First-principles data

## TaAlW5Mo (space group R3m)
r2SCAN meta-GGA results
formation energy: 0.0 eV per atom

## ordered Sc0.75In0.25N (space group C2/m)
PET-OMat-S+D3(BJ) (machine-learned potential) results
formation energy: -1.5 eV per atom

## In4PAs2Sb (space group Pmm2)
MACE-MPA-0 (machine-learned potential) results
formation energy: -0.2 eV per atom

## PbGe7 (space group Pmm2)
SevenNet-l3i5 (machine-learned potential) results
formation energy: 0.1 eV per atom

## TiNbN2 (space group P-6m2)
PET-OMAD-S (machine-learned potential) results
formation energy: -1.5 eV per atom

## InBNAs (space group R3m)
PET-MAD-S 1.6 (machine-learned potential) results
formation energy: -0.2 eV per atom

## Pt2Pd2GeSi3 (space group Pm)
DFT (PBEsol) results
formation energy: -0.6 eV per atom

## Pb2ZnS2Se (space group P3m1)
DFT (PBE) results
formation energy: -0.5 eV per atom